Simulation summary

[DFT-r2SCAN] Bi2CuTiO6 (P21/c): relative change in magnetic moment per unit volumetric strain, (dM/M)/(dV/V) = 0.19, bulk modulus −V(∂P/∂V) = 110 GPa
[DFT-r2SCAN] tetragonal cobalt nickel platinum nitride CoNi2PtN (P4/mmm, tetragonal): relative change in magnetic moment per unit volumetric strain, (dM/M)/(dV/V) = 0.58, bulk modulus −V(∂P/∂V) = 237 GPa
[r2SCAN+U] orthorhombic titanium vanadium oxide Ti2VO5 (Cmcm, orthorhombic): relative change in magnetic moment per unit volumetric strain, (dM/M)/(dV/V) = 0.23, bulk modulus −V(∂P/∂V) = 190 GPa
[DFT-r2SCAN] tetragonal yttrium iron aluminum carbide Y2FeAlC (P4/mmm, tetragonal): relative change in magnetic moment per unit volumetric strain, (dM/M)/(dV/V) = 1.07, bulk modulus −V(∂P/∂V) = 91.6 GPa
[DFT-r2SCAN] cubic Fe15Rh intermetallic (Pm-3m, cubic): relative change in magnetic moment per unit volumetric strain, (dM/M)/(dV/V) = 0.45, bulk modulus −V(∂P/∂V) = 192 GPa
[r2SCAN+U] tetragonal strontium nickel oxide Sr3Ni2O6 (I4/mmm, tetragonal): relative change in magnetic moment per unit volumetric strain, (dM/M)/(dV/V) = 1.52, bulk modulus −V(∂P/∂V) = 114 GPa
[DFT-r2SCAN] Ti3Zn2Sn (Cmmm): relative change in magnetic moment per unit volumetric strain, (dM/M)/(dV/V) = 0.88, bulk modulus −V(∂P/∂V) = 109 GPa
[r2SCAN+U] orthorhombic barium yttrium vanadium oxide Ba2YV3O8 (Pmmm, orthorhombic): relative change in magnetic moment per unit volumetric strain, (dM/M)/(dV/V) = 0.58, bulk modulus −V(∂P/∂V) = 132 GPa
[DFT-r2SCAN] monoclinic Sc8PdAu2 intermetallic (C2/m, monoclinic): relative change in magnetic moment per unit volumetric strain, (dM/M)/(dV/V) = 0.11, bulk modulus −V(∂P/∂V) = 80.6 GPa
[DFT-r2SCAN] Ca2CoPt4Ge3 (P-4m2): relative change in magnetic moment per unit volumetric strain, (dM/M)/(dV/V) = 0.49, bulk modulus −V(∂P/∂V) = 114 GPa
[DFT-r2SCAN] orthorhombic Y5Sc intermetallic (Amm2, orthorhombic): relative change in magnetic moment per unit volumetric strain, (dM/M)/(dV/V) = 0.36, bulk modulus −V(∂P/∂V) = 42.4 GPa
[DFT-r2SCAN] trigonal calcium indium nitride Ca9In3N2 (P-3m1, trigonal): relative change in magnetic moment per unit volumetric strain, (dM/M)/(dV/V) = -0.03, bulk modulus −V(∂P/∂V) = 38.5 GPa
[DFT-r2SCAN] orthorhombic Sc3CAs (Cmcm, orthorhombic): relative change in magnetic moment per unit volumetric strain, (dM/M)/(dV/V) = 0.33, bulk modulus −V(∂P/∂V) = 106 GPa
[DFT-r2SCAN] tetragonal V5Ir4Pt intermetallic (P4/mmm, tetragonal): relative change in magnetic moment per unit volumetric strain, (dM/M)/(dV/V) = 10.5, bulk modulus −V(∂P/∂V) = 270 GPa
[DFT-r2SCAN] Ni2Pd3Cu (P4/mmm): relative change in magnetic moment per unit volumetric strain, (dM/M)/(dV/V) = 0.55, bulk modulus −V(∂P/∂V) = 183 GPa
[DFT-r2SCAN] tetragonal HfCoPt6 intermetallic (P4/mmm, tetragonal): relative change in magnetic moment per unit volumetric strain, (dM/M)/(dV/V) = 0.48, bulk modulus −V(∂P/∂V) = 244 GPa
[DFT-r2SCAN] Zr4FeAg (P4/mcc): relative change in magnetic moment per unit volumetric strain, (dM/M)/(dV/V) = 5.89, bulk modulus −V(∂P/∂V) = 99.1 GPa
[DFT-r2SCAN] monoclinic lanthanum boride La2B5 (C2/c, monoclinic): relative change in magnetic moment per unit volumetric strain, (dM/M)/(dV/V) = 2.05, bulk modulus −V(∂P/∂V) = 102 GPa
[DFT-r2SCAN] FeRu3 (Pmmn): relative change in magnetic moment per unit volumetric strain, (dM/M)/(dV/V) = 1.79, bulk modulus −V(∂P/∂V) = 268 GPa
[r2SCAN+U] Sr3TiTaO7 (Imm2): relative change in magnetic moment per unit volumetric strain, (dM/M)/(dV/V) = -0.04, bulk modulus −V(∂P/∂V) = 139 GPa
[DFT-r2SCAN] orthorhombic Ti4MoCo intermetallic (Cmmm, orthorhombic): relative change in magnetic moment per unit volumetric strain, (dM/M)/(dV/V) = 1.63, bulk modulus −V(∂P/∂V) = 131 GPa
[DFT-r2SCAN] CrNi2Rh5 (I4/mmm): relative change in magnetic moment per unit volumetric strain, (dM/M)/(dV/V) = 1.92, bulk modulus −V(∂P/∂V) = 231 GPa
[DFT-r2SCAN] LaCo6As4 (P-6m2): relative change in magnetic moment per unit volumetric strain, (dM/M)/(dV/V) = 3.68, bulk modulus −V(∂P/∂V) = 107 GPa
[DFT-r2SCAN] orthorhombic chromium nickel boride CrNiB3 (Cmcm, orthorhombic): relative change in magnetic moment per unit volumetric strain, (dM/M)/(dV/V) = 1.84, bulk modulus −V(∂P/∂V) = 253 GPa
[DFT-r2SCAN] CaLa3Y3 (P-1): relative change in magnetic moment per unit volumetric strain, (dM/M)/(dV/V) = 1.34, bulk modulus −V(∂P/∂V) = 28.0 GPa
[DFT-r2SCAN] La10Si3Sb3 (P-62m): relative change in magnetic moment per unit volumetric strain, (dM/M)/(dV/V) = 2.27, bulk modulus −V(∂P/∂V) = 52.2 GPa
[r2SCAN+rVV10] monoclinic yttrium scandium antimonide Y2Sc3Sb2 (C2/m, monoclinic): relative change in magnetic moment per unit volumetric strain, (dM/M)/(dV/V) = 1.14, bulk modulus −V(∂P/∂V) = 69.2 GPa
[DFT-r2SCAN] cubic manganese iron ruthenium germanide MnFeRuGe (F-43m, cubic): relative change in magnetic moment per unit volumetric strain, (dM/M)/(dV/V) = 1.76, bulk modulus −V(∂P/∂V) = 156 GPa
[DFT-r2SCAN] Sc4Co3Rh (Pmmm): relative change in magnetic moment per unit volumetric strain, (dM/M)/(dV/V) = 1.92, bulk modulus −V(∂P/∂V) = 110 GPa
[DFT-r2SCAN] NbCoIr2 (Cmcm): relative change in magnetic moment per unit volumetric strain, (dM/M)/(dV/V) = 2.77, bulk modulus −V(∂P/∂V) = 275 GPa
[DFT-r2SCAN] trigonal Co2Ga3 intermetallic (P-3m1, trigonal): relative change in magnetic moment per unit volumetric strain, (dM/M)/(dV/V) = 5.57, bulk modulus −V(∂P/∂V) = 139 GPa
[DFT-r2SCAN] orthorhombic scandium gallium telluride Sc7Ga2Te2 (Imm2, orthorhombic): relative change in magnetic moment per unit volumetric strain, (dM/M)/(dV/V) = 1.15, bulk modulus −V(∂P/∂V) = 72.3 GPa